Simulation summary

The reaction PhSH → SPh* + H* (by S-H scission, opening one of the surface's Si-O bonds; PhSH = benzenethiol) on SiOCH model surface of methylated a-SiO₂ (2.8 Si-CH₃/nm², 1.4 OH/nm²) (lateral cell area 1.45 nm², under 10 Pa of gas) was studied in transition-state theory on optB88-vdW//r²SCAN+rVV10 (remark: r2SCAN+rVV10 missed its lab check on sticking probabilities; one patch of a glass that a learned potential made; the saddle may be that of another motion; the slab may have a lower form; with estimated vibrations), where its log10 of the net rate per site in s⁻¹ at 150 °C, for this reaction in the absence of competing ones equals -16.8, its log10 of the net rate per site in s⁻¹ at 250 °C, for this reaction in the absence of competing ones equals -13.8, its log10 of the net rate per site in s⁻¹ at 350 °C, for this reaction in the absence of competing ones equals -11.8 and its log10 of the net rate per site in s⁻¹ at 450 °C, for this reaction in the absence of competing ones equals -10.3.